Simulation summary

Task: estimate the WC result for Fe6BSiGe (P-6).
Answer: volume 10.8 Å³/atom

Q: What does HSE06 hybrid DFT give for Co$_\text{Ta}$ (site 2 of 2) in 6R-tantalum(IV) selenide (R3m) (substitution level 1/8)?
A: The density of states within about 0.4 eV of the Fermi level is 0.254 states/eV per atom.

Task: estimate the r²SCAN+rVV10 result for the (100) surface of ZrCoPt2 (I4/mmm) (3.9 Å film) (remark: doubtful).
Answer: spin polarisation near the Fermi level -35.89 %

Task: estimate the r2SCAN meta-GGA result for Sc$_\text{i}^{×}$ in hexagonal Sc$_3$Pd$_2$NiSn$_3$ (P$\bar{6}$2m) (periodic cell with 27 atoms).
Answer: largest shift of a host atom 0.752 Å